DFT results

HSE06 run on NaBC6H3F5 (space group P21), (100) surface, ending in HF over F, from the bulk band edges finished: electron affinity = 1.7 eV
r2SCAN run on monoclinic SnO(SO4) (space group C2/c), (100) surface, top layer O, then O and SnOS, from the bulk band edges finished: electron affinity = 5.0 eV
r2SCAN run on trigonal Ba2Mg12Sn7 (space group P-3), (0001) surface, top layer BaMg6Sn3, then Sn, from the bulk band edges finished: electron affinity = 3.4 eV
r2SCAN+U run on tetragonal GaCrTeO6 (space group P42nm), (101) surface, top layer O, then Ga, from the bulk band edges finished: electron affinity = 4.6 eV